DFT results

ωB97X-D3(BJ) run on gas-phase ligand-exchange TS for GeCl₄ + SiH₂Cl₂ → GeHCl₃ + SiHCl₃, singlet path finished: r(Ge–Cl) for the bond being broken = 2.34 Å, breaking-bond Ge-Cl MBO = 0.58, r(Si–H) for the bond being broken = 1.65 Å, breaking-bond Si-H MBO = 0.47, r(Ge–H) for the bond being formed = 1.71 Å, forming-bond Ge-H Mayer BO = 0.45
ωB97X-D3(BJ) run on insertion reaction GeCl₄ + SiH₂ → GeCl₃SiH₂Cl in the gas phase finished: r(Ge···Cl) in the product (cleaved bond) = 3.54 Å, Mayer's bond order for the ruptured germanium-chlorine bond in the reaction product = 0.00, r(Ge–Si) for the bond formed in the product = 2.36 Å, Ge–Si Mayer bond order in the product (new bond) = 0.85, r(Si–Cl) for the bond formed in the product = 2.04 Å, Si–Cl Mayer bond order in the product (new bond) = 1.18
B3LYP-D4/C-PCM run on first intermediate in the aqueous cleavage of the Ge-Cl bond of Ge(OH)3-Cl by OH⁻, 3 further explicit waters, etchant at 1 mol/L, associative path; at this point: adduct finished: Ge–Cl_LG distance (LG: leaving group) = 2.386 Å
ωB97X-D3(BJ) run on gaseous GeCl3(OMe)⁺, doublet, cation of: trichloro(methoxy)germane finished: distance from central Ge to ligand Cl = 2.068 Å, internuclear separation R(Ge–O) = 1.955 Å, smallest Cl–Ge–Cl bond angle = 116 deg, largest Cl–Ge–Cl bond angle = 118 deg, smallest Cl–Ge–O bond angle = 98 deg, largest ∠Cl–Ge–O = 104 deg